First-principles data

At the r2SCAN meta-GGA level, a (01$\bar{1}$8)-oriented surface of calcite-type GaBO$_3$ [R$\bar{3}$c, #167] shows a surface energy γ of 1.15 J/m².

At the r2SCAN meta-GGA level, the (01-1) surface of La27MnIr17 [P1] shows a surface energy γ of 0.77 J/m².